Crystal	Case	Functional	Remark	Reaction free energy ΔG (T = 25 °C, p = 1 bar for each gas) [eV]	Reaction free energy ΔG (T = 400 °C, p = 1 bar for each gas) [eV]	Reaction free energy ΔG (T = 900 °C, p = 1 bar for each gas) [eV]
a-HfSiO$_{4}$	reaction Hf-O + CH3OH → Hf-OCH3 + H-O of one molecule with one Hf-O bond, r(Hf–O) = 1.98 Å, θ(Hf–O–Si) = 142°, one bond selected for low E$_{TS}$, attacked Hf CN = 6 (O), leaving O CN = 1 (Si) + 1 (Hf)	r2SCAN+rVV10	this method missed its lab check on reaction energies; a learned potential made the glass; other bonds change too; the search is unsure in glasses with a metal; the attacked bond doesn't fully break	-0.64	0.11	1.06